[r2SCAN + harmonic transition-state theory] additional O atom in a-Ru50Ti50, neglecting quantum-mechanical tunneling, mean for the set of cells (remark: not checked against measurements; for H in metallic glasses such barriers are mostly above the measured ones; a learned potential made the glass; may be off by several orders of magnitude): log10 of the diffusion coefficient in m²/s at 25 °C = -38.4, log10 of the diffusion coefficient in m²/s at 100 °C = -32.0, log10 of the diffusion coefficient in m²/s at 400 °C = -20.7
[RPBE + harmonic transition-state theory on rescaled r2SCAN geometries and vibrations] an extra C atom in amorphous TaC, mean over cells, no tunneling (remark: not checked against measurements; the glass itself settled at a site, which makes this unsure; a cell of the glass isn't fully settled; the settled glass's own saddles weren't calculated, which makes the barrier unsure; a most stable site has a host atom moved to another place, and a lower one may have been missed; the chain of hops may not join up in DFT; exchange with the host's own atoms wasn't searched, and may be easier; for H in metallic glasses such barriers are mostly above the measured ones; a learned potential made the glass; may be off by several orders of magnitude): log10 of the diffusion coefficient in m²/s at 25 °C = -57.0, log10 of the diffusion coefficient in m²/s at 100 °C = -46.9, log10 of the diffusion coefficient in m²/s at 400 °C = -29.1
[r2SCAN+rVV10 + harmonic transition-state theory on rescaled r2SCAN geometries and vibrations] hexagonal molybdenum phosphide (space group P-6m2, no. 187), interstitial F diffusion, slowest diffusion direction, parallel to the (001) plane (remark: not checked against measurements): log10 of the diffusion coefficient in m²/s at 100 °C = -41.5, log10 of the diffusion coefficient in m²/s at 400 °C = -25.5, log10 of the diffusion coefficient in m²/s at 800 °C = -18.1, diffusion Ea (local Arrhenius slope, 400 °C) = 2.66 eV, log₁₀ of the diffusivity prefactor in m²/s at 400 °C = -5.6
[PBEsol + harmonic transition-state theory on rescaled r2SCAN geometries and vibrations] hexagonal vanadium disilicide (space group P6_222, no. 180), interstitial C diffusion, slowest axis ∥ [001] (remark: not checked against measurements; reaching this path from the most stable site may cost more): log10 of the diffusion coefficient in m²/s at 100 °C = -23.6, log10 of the diffusion coefficient in m²/s at 400 °C = -15.6, log10 of the diffusion coefficient in m²/s at 800 °C = -11.9, diffusion Ea (local Arrhenius slope, 400 °C) = 1.34 eV, log₁₀ of the diffusivity prefactor in m²/s at 400 °C = -5.6
[r2SCAN + harmonic transition-state theory] hexagonal titanium (space group P6_3/mmc, no. 194), interstitial S diffusion, highest-D direction, (001) in-plane (remark: not checked against measurements): log10 of the diffusion coefficient in m²/s at 100 °C = -21.7, log10 of the diffusion coefficient in m²/s at 400 °C = -14.6, log10 of the diffusion coefficient in m²/s at 800 °C = -11.3, diffusion Ea (local Arrhenius slope, 400 °C) = 1.17 eV, log₁₀ of the diffusivity prefactor in m²/s at 400 °C = -5.8